r²SCAN run on Ag15Hg2Al15O32 (R-3m) finished: volume = 11.3 Å³/atom
r²SCAN+rVV10 run on MgW2N4(0001) (R-3m) finished: surface energy σ = 0.35 J/m^2
r²SCAN run on chalcopyrite zinc silicon arsenide (I-42d) finished: computed lowest direct bandgap = 1.42 eV [expt.: smallest direct gap 2.13 eV (chalcopyrite, 298 K)]
r²SCAN run on Sr3Ca3RhPd2(10-10) (P-62m) finished: surface energy σ = 0.53 J/m^2
the study of a defect (r²SCAN, against HSE06's band edges, with one trapped carrier's self-interaction removed) run on ZrSiO4 (I41/amd), P on Si's site finished: energy of formation of the defect with the Fermi energy at the gap centre, in the growth limit that favours it = -0.80 eV
r²SCAN run on Cs4IrSi22 (P4_2/mmc) finished: volume = 21.4 Å³/atom
r²SCAN+U ΔSCF, scaled to measurement run on Lu2SCl4 (P-1) finished: estimated energy of the first Ce³⁺ 4f–5d absorption band = 3.31 eV
r²SCAN run on KSrRh4As4 (Cmmm) finished: calculated density = 6.80 g cm⁻³, E_hull (compound itself excluded from the hull) = 13 meV/atom, cohesive energy Ec = 4.37 eV per atom, N(EF) = 0.48 per eV per atom